## Ca2FeO6Ta [R3, No. 146], element: Fe
r²SCAN, contact part results
contact hyperfine field at Fe: 28.0 T

## Cl6CuFe [P2/m, No. 10], element: Fe
r²SCAN, contact part results
contact hyperfine field at Fe: 25.0 T